Computed values

crystal & space group & system & observed & functional & remark & workfunction [eV] \\
\hline
osbornite (TiN) & - & (001) slab, slab thickness = 10.4 Å & TiN (Fm-3m): work function = 4.7 eV & rev-vdW-DF2 & - & 3.13 \\
Nb₃Se₂S₄ & #1 & two-dimensional structure, thickness 1 layer & - & PBE+D3(BJ) & - & 5.81 \\
Fe₃Ga & - & (111) surface slab, t ≈ 8 Å, outermost Fe atoms replaced with Mn & - & r2SCAN+rVV10 & - & 4.48 \\
AlZr & P-6m2 & (11-20) surface, 6.1 Å film & - & DFT (PBE) & - & 3.09 \\
Hf3VSe8 & C2/m & sheet, 2 layers & - & optB88-vdW & doubtful & 5.50 \\
HfTe₂ & #186 & two-dimensional structure, number of layers: 2 & - & PBE+D3(BJ) & - & 4.71 \\
NaLiGaH₂ & #107 & (110) slab, slab thickness = 6.4 Å & - & DFT (PBE) & - & 3.39 \\
ZnPb & #221 & (110) slab, slab thickness = 12.9 Å & - & WC & - & 3.72 \\
In2AlP3 & P-3m1 & (10-10) surface, 13.2 Å film & - & DFT (r2SCAN) & - & 4.70 \\
LaTe & - & (001) surface slab, ~10 Å thick & - & DFT (PBEsol) & - & 2.61 \\
Ti₄S₂Te₅Se & - & two-dimensional structure & - & HSEsol & doubtful & 4.85 \\
Cr₂Al & - & (110) surface slab, ~8 Å thick & - & DFT (PBEsol) & - & 4.96 \\
TaAl & #123 & (110) slab, slab thickness = 6.0 Å & - & DFT (PBE) & - & 4.12 \\
La & - & (0001) film, about 9 Å thick, with Ca for the outermost La & - & rSCAN & - & 2.99 \\
ScAu₃ & #194 & (0001) slab, slab thickness = 4.8 Å & - & DFT (PBE) & doubtful & 4.38 \\
Si₃CGe₂ & #44 & (100) slab, slab thickness = 5.5 Å & - & DFT-LDA & - & 5.05 \\